DFT results

PbCdSSe in P3m1 / hybrid DFT (HSE06) / V/N 31.7 Å^3/atom
Zn3Cd3S4Te2 in P3m1 / DFT (PBEsol) / average electron effective mass 0.10 m_0
RuW2Ta in F-43m / DFT-LDA / V/N 15.2 Å^3/atom
Al2GaAs2P in I-4m2 / DFT (r2SCAN) / average electron effective mass 0.34 m_0
ordered Ba0.25Ca0.75S in Cmmm / DFT (PBEsol) / S-wave velocity of the polycrystalline material 3.296 km s⁻¹ / elastic Debye temperature θ_D 373.6 K
Zn5HgS4Se2 in P3m1 / DFT (PBEsol) (remark: doubtful) / average electronic part of the relative permittivity 7.220 / average lattice thermal conductivity at room temperature 3.224 W/m-K / κ_L perpendicular to c at room temperature 4.197 W/m-K / phonon thermal conductivity along the c-axis at room temperature 1.276 W/m-K / isotopically pure lattice thermal conductivity κ_pure at room temperature, averaged over x, y and z 3.338 W/m-K / n_avg (long-wavelength limit, mean over directions) 2.687
Pt2S3Te in P3m1, +3% biaxial strain in the (0001) plane, other dimensions held / rVV10 (remark: without LO-TO splitting) / highest phonon wavenumber at q = 0 (without LO–TO splitting) 286 cm^-1
InSn2N in R3m / LAK / N(E) within ~0.2 eV of E_F 0.343 states/eV per atom / average band velocity magnitude at E_F 8.950 10⁵ m/s
InAg8Au2Sb in C2/m, at 5 gigapascals / PET-MAD-S 1.6 (machine-learned potential) / V/N 17.6 Å^3/atom
NiWO4 in P2/c, +1.5% biaxial strain in the (010) plane, other dimensions held / DFT (PBEsol) (remark: not the ground state) / softest optical mode frequency at q = 0 (negative if unstable) 91.96 cm^-1
PbRhNb in F-43m / rSCAN (remark: doubtful) / hole effective mass (harmonic mean over directions) 0.446 m_0
CoCaLiH6 in F-43m / evGW0@r2SCAN / computed energy band gap 3.98 eV